First-principles data

Formula; Space group; Case; Method; Remark; Result
beta-mercury sulfide; -; substitutional N on the S site (NS), 1 out of 16; DFT-PBEsol; -; substitution energy 3.29 eV
Co2RuNiCu3; Fmm2, orthorhombic; -; PBEsol+DMFT; -; "largest lasting moment of a d shell in the paramagnet 1.185 μB; largest instantaneous moment of a d shell 1.686 μB; mass enhancement of the quasiparticles 2.707"
HfZrCu6; Pmm2, orthorhombic; substitutional Fe on the Cu site (FeCu) (site 3 of 4), 1 out of 24; r²SCAN+rVV10; -; substitution energy 1.07 eV
Fe2AgAl3; P4/mmm, tetragonal; -; DFT-PBEsol; -; "density of states within about 0.2 eV of the Fermi level 0.774 states/eV per atom; spin polarisation near the Fermi level -50.53 %; shear modulus (Hill average) 73.65 GPa; Young's modulus (Hill average) 189.8 GPa; elastic constant C11 252.5 GPa; elastic constant C12 118.7 GPa"
Ba3FeSb2O6; P-3m1, trigonal; -; DFT-r2SCAN; not the ground state; formation energy -2.04 eV/atom
Cu3Sn; -; (111) slab, approx. thickness 9 Å, Al instead of the outermost Sn; DFT-PBEsol; doubtful; density of states within about 0.2 eV of the Fermi level 0.467 states/eV per atom
YGe2TaO8; I-4m2; neutral Ge vacancy (site 1 of 2), 36-atom cell; DFT-PBEsol; -; "net spin moment of the cell 4.001 μB; largest spin moment on one atom 0.588 μB"
Hf3Nb4C2N5; P1; P substituting for N (site 3 of 5), 1 in 10; DFT-HSE06; -; substitution energy 3.07 eV
Sr2Pt4Si3(100) surface; I-4m2, tetragonal; 6.2 Å thin film; HSEsol; doubtful: it includes the strain energy of another functional's geometry; surface energy 1.25 J/m2
CdHg2Zn2Te5; C2; -; DFT-HSE06; -; calculated smallest direct gap 1.049 eV
α-PbO2-type tin dioxide; -; substitutional Y on the Sn site (YSn), 1 out of 8; DFT-r2SCAN; -; "net spin moment of the cell 1 μB; largest spin moment on one atom 0.184 μB"
Nb5Te4; I4/m, tetragonal; substitutional B on the Te site (BTe), 1 out of 12; DFT-PBEsol; -; density of states within about 0.4 eV of the Fermi level 0.574 states/eV per atom
alpha-molybdenum trioxide; -; substitutional As on the Mo site (AsMo), 25% As doping; DFT (LDA); -; "net spin moment of the cell 1 μB; largest spin moment on one atom 0.487 μB"
marcasite-type nickel diselenide(001) surface; -; 5.4 Å thin film; DFT-PBEsol; -; surface energy 0.55 J/m2
W2TiMoSe8; Pmm2, orthorhombic; neutral Se self-interstitial (Se_{i}), 24-atom simulation cell; r²SCAN+rVV10; doubtful: the cells may differ in a second way, such as a distortion that only some of them made, so their differences needn't come from the stated change; density of states within about 0.4 eV of the Fermi level 0.333 states/eV per atom
MgZnS2; Pnma; (001) surface, 20.6 Å film; DFT-PBEsol; -; electron affinity 3.62 eV
Pt4NiCu11; Fmmm, orthorhombic; neutral Cu vacancy (VCu) (site 3 of 5), 32-atom cell, μi = μi(pure element); r²SCAN+SOC; doubtful: it includes the strain energy of another functional's geometry; formation energy 1.27 eV
In3GaPSb3; R3m; neutral Ga interstitial, 32-atom cell, from the pure elements; optB86b-vdW; doubtful: it includes the strain energy of another functional's geometry; formation energy 1.21 eV
BaCaN4; C2; neutral Ca-on-Ba antisite, 24-atom cell; r²SCAN+SOC; -; density of states within about 0.4 eV of the Fermi level 0.473 states/eV per atom
Ta3Ru; Fm-3m; Ag substituting for Ru, 1 in 8; vdW-DF3-opt1; -; density of states within about 0.4 eV of the Fermi level 0.663 states/eV per atom
Sc4GaC2Bi; P-6m2, hexagonal; neutral Sc vacancy (VSc) (site 1 of 2), 32-atom simulation cell; HSE12s; -; density of states within about 0.4 eV of the Fermi level 0.338 states/eV per atom
MgTi2Sn; P4/mmm; -; DFT-PBEsol; -; "elastic constant C33 148.3 GPa; elastic constant C44 87.65 GPa; Poisson's ratio (Hill average) 0.253"
KCN; Pmmn; (001) surface, 5.3 Å film; MVS; -; calculated band gap 6.30 eV
Mg3MnO4; Cmmm, orthorhombic; neutral Mg vacancy (VMg) (site 2 of 2), 32-atom cell, μi = μi(pure element); r²SCAN+rVV10; -; formation energy 4.09 eV